r2SCAN+rVV10 run on β-Si3N4(0001) with 6.0 NH2 and 6.0 NH per nm², reaction Fe(CO)5 → Fe(CO)4* + CO (neutral ligand's displacement), 1.50 nm² cell finished: product-state bond length of the newly formed Fe–N bond = 2.10 Å